Calculated properties

| crystal | space group | system | method | remark | result |
|---|---|---|---|---|---|
| clean Mo(110) surface | - | Cl atom (bonded to 3 Mo of the surface; one of 2 alike) of the adsorbed product of the step WCl4* → WCl3* + Cl* (earlier: WCl5 dissociates at its bond to Cl), coverage 0.89 per nm² | r²SCAN on r²SCAN+rVV10 geometries | the product may have lower forms | Bader charge of Cl (ground state) -0.65 e; Bader charge of Cl (with the core hole, counting its charge) -0.11 e; adsorbate's gain of Bader electrons with the core hole (which overstates the charge transfer) 0.54; range of the initial-state Cl 2p3/2 shifts over the like atoms (highest less lowest) 0.13 eV |
| Cu2O(100) surface bearing 5.6 bridging OH groups per nm², representing the native oxide of copper | - | reaction C5H7O2* + H2O → Hacac + OH* at a full inhibitor layer of acetylacetone (enol) (bound by Hacac + OH* → C5H7O2* + H2O; 2.8 per nm²), 1.43 nm² cell, gas at 10 Pa | transition-state theory on rev-vdW-DF2//r²SCAN+rVV10 | r2SCAN+rVV10 missed its lab check on layers' densities and losses | Arrhenius activation energy of desorption of the gaseous product (250 °C) 0.51 eV; log10 of the rate constant of desorption of the gaseous product in s⁻¹ (250 °C) 12.3 |
| amorphous In-Ga-Zn oxide (In:Ga:Zn = 2:1:1) | - | Zn atom (bonded to 4 O; 3.69 Å from the defect) at interstitial H (charge -1; as H on metal; nearest metals In at 1.7 Å, Zn at 2.3 Å, Ga at 3.0 Å, In at 3.4 Å and In at 3.4 Å) | r²SCAN | not checked against measurements; a learned potential made the glass; usually not the lowest form at this charge; without the cell's charged background, about 0.2 eV higher per unit of positive charge; with the core hole its sign may differ | initial-state Zn 1s binding-energy shift (relative to its element's mean in the defect-free film) 0.08 eV; initial-state Zn 1s binding-energy shift (relative to the same atom without the defect) -0.06 eV |
| diamond cubic elemental silicon | - | substitutional Au atom (Au_{Si}), charge 0, spin 1/2, about C1 symmetry, nucleus: Si with 4 Si at 2.35 to 2.36 Å, 3.81 Å from the atom with the most spin | DD-PBE0 on HSE06 geometries | not the lowest state that a search found; the ground state is unsure; the isotropic part lacks core polarization | isotropic ²⁹Si hyperfine coupling a -19.0 MHz; axial ²⁹Si hyperfine coupling b (A∥ = a + 2b) -4.51 MHz |
| Ge:Sb (Fd-3m, 3.12 at.% substitutional, N_Sb = 1.4×10²¹ cm⁻³) | - | periodic array of neutral dopants, at the undoped r2SCAN lattice, no spin-orbit coupling, conduction band edge taken at L | r²SCAN | the same calculation in HSE06 missed its lab check | rise of the absorption edge (undoped host with as many electrons in rigid bands) 0.639 eV; optical effective mass (undoped host with as many electrons in rigid bands) 0.202 m_e; unscreened plasma energy (undoped host with as many electrons in rigid bands) 3.05 eV |
| Si0.5Ge0.5(100) with Si–OH and Ge–H on every dimer, alternating sides along the dimer row | - | Cl atom (in Cl3Hf; bonded to Hf; accepting an H bond from O; one of 3 alike) of the adsorbed product of the step O-H* + HfCl4 → O-HfCl3* + HCl, coverage 0.82 per nm² | HSE06 ΔSCF on r²SCAN+rVV10 geometries | its lab check passed, but had no case like this; one random arrangement of the alloy; the product may have lower forms | core-level Cl 2p3/2 binding energy (from the vacuum level of the adsorbate-free surface, calibrated to one measured line) 204.50 eV |
| tantalum monoarsenide | I4_1md | unsupported nanowire of diameter 1.01 nm with its axis along [100], made, 16 atoms per repeat, as Ta8As8, 300 K, current along the wire | RPBE on rescaled r²SCAN geometries | not checked against measurements; partly reconstructed from the ideal cut | ballistic conductance 2.81 G₀; ballistic conductance per cross-sectional area 0.264 ×10¹⁵ S/m²; ratio to the bulk's ballistic conductance per area 6.53; ratio to the bulk's conductivity (at the same constant relaxation time) 2.80 |
| gas-phase reaction CH3CH(CH3)NCCH2 → CH3CHCH2 + CH2CNH | - | - | CCSD(T)//PBE0-D3(BJ) | not checked against measurements | reaction enthalpy at 298 K 83.2 kJ/mol |
| interstitial O in the subsurface of Al-terminated θ-CuAl2(001) | - | 1.4 O atoms/nm², most stable site up to 2.15 Å deep | rev-vdW-DF2 | - | height of O above the clean surface's top atoms -1.45 Å; distance from O to the nearest Al 1.82 Å; Bader charge of O -1.83 e |
| *CH3F → *CH3 + *F over W(110) | - | - | harmonic transition-state theory on optB88-vdW//rev-vdW-DF2 | the same calculation in rev-vdW-DF2 missed its lab check on barriers | log10 of the forward rate constant in s⁻¹ (200 °C) 6.3; log10 of the forward rate constant in s⁻¹ (300 °C) 7.5; log10 of the forward rate constant in s⁻¹ (400 °C) 8.4; log10 of the backward rate constant in s⁻¹ (300 °C, per site at unit coverages) -10.7; log10 of the reaction probability per collision from the gas (300 °C) -4.4 |
| fivefold site of GaF3(01-12) | - | reaction Ga* + 3 F* + SiCl4(g) → Ga vacancy + GaF2Cl(g) + SiFCl3(g) at a top Ga atom (originally bonded to 5 F), 2.01 nm² cell | r²SCAN+rVV10 | this method missed its lab check on which materials etch | overall reaction energy per atom removed 3.80 eV |
| the gas-phase reaction BH2Br → BBr + H2 | - | - | PBE0-D3(BJ) | the same calculation in ωB97M-V missed its lab check on main-group barriers | activation enthalpy at 298 K (one step) 367.6 kJ/mol; activation entropy at 298 K and 1 bar (one step) 8 J/(mol K) |
| a-SiO2 slab with 4.1 surface OH per nm² | - | acetone adsorbed, 1.45 nm² cell, gas at 10 Pa | transition-state theory on r²SCAN+rVV10 | not checked against measurements; one patch of a glass that a learned potential made; the slab has a lower form | log10 of the equilibrium fractional coverage by the intact molecule, ignoring reactions (250 °C) -2.8 |
| hydroxyl-terminated α-Al2O3(0001) with 15.3 bridging OH groups per nm² | - | etch step *Al + *OH + HF(g) → *Al-F + H2O(g) (HF turning OH into H2O), 1.37 nm² cell | ωB97M-V//r²SCAN+rVV10 | not checked against measurements | adsorption energy before reaction (negative if bound) -0.84 eV; reaction energy (from the separated reactants to the separated products) -0.63 eV; reaction energy (from the separated reactants to the separated products, at the best site found) -0.69 eV; reaction energy (from the separated reactants to the adsorbed products, before desorption) -1.16 eV; desorption energy of the gaseous product 0.53 eV |
| a-InGaZnO4 model prepared by cooling at 3 K/ps | - | In atom (neighbours O at 2.05, 2.09, 2.13 and 2.26 Å; nearest metal Ga at 3.19 Å; 2.76 Å from the defect) at an O vacancy (charge +2; the missing O was bonded to 1 In and 2 Ga; nearest metals Ga at 2.4 Å, Zn at 2.7 Å, Ga at 2.7 Å, In at 2.8 Å and Zn at 2.8 Å) | r²SCAN ΔSCF | not checked against measurements; a learned potential made the glass; without the cell's charged background, about 0.2 eV higher per unit of positive charge | core-level In 3d binding-energy shift (relative to its element's mean in the defect-free film) 0.94 eV |
| reaction TeOCl(g) → TeCl(g) + O(g) | - | - | r²SCAN-D4//ωB97X-D3(BJ) | not checked against measurements | bond dissociation energy at 0 K 3.86 eV |
| gas-phase dissociation SiEt(NMe2)⁺ → Si(NMe2)⁺ + C2H5 | - | - | ωB97M-V//ωB97X-D3(BJ) | not checked against measurements | dissociation energy at 0 K 1.68 eV |
| bare monoclinic WO3(001) | - | ordered monolayer of the alcohol C8H18O (R-OH → RO* + H*, R = octyl, H* on a surface anion), 3.69 molecules per nm², 2 per cell | BEEF-vdW on rev-vdW-DF2 geometries | not checked against measurements; protons moved, so the layer isn't quite the equation's product | reaction energy per molecule (from the uncoated surface and the gas, negative if favourable) -1.28 eV |
| ordered Hf0.5Zr0.5O2 | Pc | Cu substitutional on Hf (Cu_{Hf}), net spin 3 μB at charge +2 and 4 μB at charge +1, in a metastable form at charge +2 | HSE06 | the same atoms are lower as another defect; may be a broken-symmetry spin state; one charge is never the lowest (negative U); the spin is unsure | mass-weighted displacement ΔQ between the charge states (+2/+1) 3.20 amu^½ Å; largest displacement of an atom between the charge states (+2/+1) 0.16 Å |
| polar orthorhombic (Pca21) Hf0.5Zr0.5O2 with La on 6.25% of the cation sites and compensating vacancies on 1.56% of the O sites | - | (001) film at +1% biaxial strain, one quasi-random Hf15Zr15La2O63 cell, single domain, axis 1 the long one and 3 along the polarization as counted from fluorite | LDA | not checked against measurements | elastic constant C44 84 GPa; elastic constant C55 79 GPa; elastic constant C66 109 GPa |
| BaSn | Cmcm | r2SCAN structure, axes c < a < b | r²SCAN + spin-orbit coupling | - | ballistic conductance per area (across the (111) plane) 0.108 ×10¹⁵ S/m² |
| thermal ALD of CoSi2 on Si-terminated CoSi2(111) using Co(Me-amd)2 followed by Si3H8 | - | doses: 10 Pa for 2 s then 100 Pa for 10 s, with 5 s purges, Me-amd: N,N'-dimethylacetamidinate | a mean-field microkinetic model on rev-vdW-DF2 (worse than guessing on published processes) | this model missed its lab check; growth from the precursor alone may be false; the precursor already loosens a ligand as it lands; the model has no sink for the precursor's carbon, so any that stays limits growth; self-limited growth, with solid C favoured; the amount may depend on the film's assumed reach | net Co growth per cycle (200 °C) 12 atoms/nm²; net Si growth per cycle (200 °C) 24 atoms/nm² |
| hydroxylated (-111) face of monoclinic-phase ZrO2 bearing 4.5 bridging OH groups per square nanometer | - | surface O atom (bonded to Zr, and to Hf of the adsorbate; accepting an H bond from O; 0.4 Å above the adsorbate-free surface's top heavy atom) beside the adsorbed product of the step O-H* + Hf(NEtMe)4 → O-Hf(NEtMe)3* + HNEtMe, coverage 0.75 per nm² | HSE06 ΔSCF on r²SCAN+rVV10 geometries | its lab check passed, but had no case like this; the product may have lower forms | core-level O 1s binding energy (from the vacuum level of the adsorbate-free surface, calibrated to one measured line) 534.37 eV; core-level O 1s binding-energy shift (relative to the substrate's own line) -0.26 eV |
| gas-phase reaction PH2(NMe2) → PH2 + NMe2 | - | - | a collision-limit estimate on r²SCAN-D4//PBE0-D3(BJ) | not checked against measurements | log10 of an upper bound on the high-pressure rate constant in s⁻¹ (200 °C) -8.4; log10 of an upper bound on the high-pressure rate constant in s⁻¹ (300 °C) -3.7; log10 of an upper bound on the high-pressure rate constant in s⁻¹ (400 °C) -0.4 |